## CaGaTaO5 (C2/c)
DFT-r2SCAN results
Ga NQCC (absolute value): 12.8 MHz
position of the highest-frequency peak in the gallium NQR spectrum: 6.61 MHz
Vzz at the Ta nucleus: 13.9 ×10²¹ V/m²
Ta quadrupolar asymmetry parameter ηQ: 0.52
Ta NQCC (absolute value): 1068 MHz
position of the highest-frequency peak in the tantalum NQR spectrum: 223 MHz

## Na2Ti(PO4)2 (P-3)
DFT-r2SCAN results
average net Bader charge per Na atom: 0.91 e
average net Bader charge per Ti atom: 2.46 e
average net Bader charge per P atom: 3.88 e
average net Bader charge per O atom: -1.50 e

## TaNb6Pd (Pm-3)
DFT-r2SCAN results
N(EF) including spin-orbit coupling: 1.49 per eV per atom

## KAc2AlO5 (I4/mcm)
DFT-r2SCAN results
Bader volume averaged over K sites: 18.1 Å^3
Bader volume averaged over Al sites: 3.6 Å^3
Bader volume averaged over Ac sites: 21.1 Å^3
Bader volume averaged over O sites: 16.0 Å^3

## CrCoRh2 (I4/mmm)
DFT-r2SCAN results
magnetization M: 0.06 Bohr magnetons per atom

## PbZr(PO4)2 (C2/m)
DFT-r2SCAN results
Vzz at the P nucleus: -3.15 ×10²¹ V/m²
P quadrupolar asymmetry parameter ηQ: 0.00

## ordered Hf0.8Ti0.2N (I4/m)
DFT-r2SCAN results
rigidity modulus: 167 GPa
Young's modulus: 416 GPa
Poisson's ratio: 0.24
density ρ: 12.3 g/cm³
bulk modulus: 271 GPa
universal anisotropy index A^U: 0.35

## BaBeUN3 (P21/m)
DFT-HSE06 results
calculated lowest direct bandgap: 2.37 eV

## Li2Ni3O6 (P-1)
r²SCAN+U results
ΔEf: -1.30 eV/atom

## BaAuIn2Sn (Imm2)
DFT-r2SCAN results
orbital-resolved DOS at EF for Ba 5d (eV⁻¹ per Ba atom): 0.41
orbital-resolved DOS at EF for Au 5d (eV⁻¹ per Au atom): 0.089
orbital-resolved DOS at EF for In 5s (eV⁻¹ per In atom): 0.086
orbital-resolved DOS at EF for In 5p (eV⁻¹ per In atom): 0.38
orbital-resolved DOS at EF for Sn 5s (eV⁻¹ per Sn atom): 0.077
orbital-resolved DOS at EF for Sn 5p (eV⁻¹ per Sn atom): 0.39

## Ta4Nb2Si3C3 (C2/c)
DFT-r2SCAN results
electronic DOS at the Fermi energy: 0.31 per eV per atom

## C5H6N3Br (P-1)
r²SCAN+rVV10 results
electron band mass: 3.60 mₑ

## FrLuF4 (C2/c)
r²SCAN+SOC results
r2SCAN band gap with spin-orbit coupling: 5.46 eV

## PdPtAuIn (Pmmm)
DFT-r2SCAN results
real part of the dielectric constant at a wavelength of 633 nm: -9.0
ε″(633 nm): 25

## RbTlIn2Br8 (I-4)
r²SCAN+rVV10 results
calculated smallest direct gap including spin–orbit coupling (SOC): 3.27 eV

## CaGa2MoO6 (C2/c)
DFT-HSE06 results
magnitude of the largest Mo magnetic moment within atomic spheres: 1.08 μ_B

## LaNpCl6 (P-6)
r²SCAN+U results
average net Bader charge per La atom: 2.14 e
average net Bader charge per Np atom: 2.14 e
average net Bader charge per Cl atom: -0.71 e

## CaFeSn2O6 (P42/nmc)
r²SCAN+U results
E_above_hull: 6 meV/atom
density ρ: 6.03 g/cm³
DFT+SOC formation energy: -2.162 eV/atom

## LaNi12 (I4/mmm)
DFT-r2SCAN results
Bader volume averaged over La sites: 18.4 Å^3
Bader volume averaged over Ni sites: 11.7 Å^3

## BaMgZnSn2 (I-4m2)
DFT-r2SCAN results
reflectance at 450 nm: 52 %
reflectance at 550 nm: 56 %
reflectance at 633 nm: 52 %
reflectance at 650 nm: 51 %

## C10H16CdN6NiO2 (C2/c)
r²SCAN+rVV10 results
4d orbital population per Cd atom (occupied states): 10
normalized first moment of the occupied Cd 4d projected density of states about the VBM: -6.32 eV
3d orbital population per Ni atom (occupied states): 8.6
normalized first moment of the occupied Ni 3d projected density of states about the VBM: -1.26 eV
2p orbital population per C atom (occupied states): 2.7
normalized first moment of the occupied C 2p projected density of states about the VBM: -4.56 eV

## Nb2MoCr (P4/mmm)
DFT-r2SCAN results
Im ε_inter at ħω = 0.5 eV: 58
Im ε_inter at ħω = 0.75 eV: 67
Im ε_inter at ħω = 1 eV: 59
Im ε_inter at ħω = 1.25 eV: 36
Im ε_inter at ħω = 1.5 eV: 30
Im ε_inter at ħω = 2 eV: 28

## Sr2LaMg2In2 (R-3m)
DFT-r2SCAN results
Im ε_inter at ħω = 3 eV: 6.8
Im ε_inter at ħω = 5 eV: 4.3

## Rb3MnCr2Cl9 (P-3m1)
r²SCAN+U+rVV10 results
V/N: 24.7 Å3/atom